Crystal & System & Functional & Remark & Initial-state O 1s core-level shift (CLS) from the mean O binding energy in the defect-free film [eV] & Initial-state O 1s core-level shift (CLS) from the same atom's binding energy in the pristine structure [eV] \\
\hline
amorphous InGaZnO4 (cooled at 270 K/ps) & O atom (bonded to 3 In and 1 Zn; 3.32 Å from the defect) at an O vacancy holding one H (charge +1; as H on metal; the missing O was bonded to 2 In and 2 Ga; nearest metals Ga at 1.8 Å, In at 2.1 Å, Ga at 2.3 Å, In at 2.5 Å and In at 3.6 Å) & r2SCAN meta-GGA & not checked against measurements; a learned potential made the glass; without the cell's charged background, about 0.2 eV higher per unit of positive charge; with the core hole its sign may differ & 0.41 & 0.12 \\